Compound  System  Theory  Remark  Result
a 6-atom Mg cluster on bare InP(110)  lowest form found, unreacted with the surface  rev-vdW-DF2  the same calculation in r2SCAN+rVV10 missed its lab check; a larger cell may hold a lower, longer shape; the flat form isn't level  excess energy per atom relative to the bulk metal -0.07 eV; E_bind per atom, free-atom reference (positive = stable) 1.44 eV; E_frag (3 + 3 atoms, fragments adsorbed) -0.13 eV
3-atom niobium nucleus on the clean GaN(101̄0) surface  most stable configuration found, no reaction with the surface  rev-vdW-DF2  the same calculation in r2SCAN+rVV10 missed its lab check; the flat form isn't level  excess energy per atom relative to the bulk metal 1.64 eV
m-HfO₂(1̄11)-supported Mg_2 cluster (bare support)  most stable configuration found, no reaction with the surface  DFT (PBEsol)  the same calculation in r2SCAN+rVV10 missed its lab check  excess energy per atom relative to the bulk metal 0.83 eV; E_bind per atom, free-atom reference (positive = stable) 0.89 eV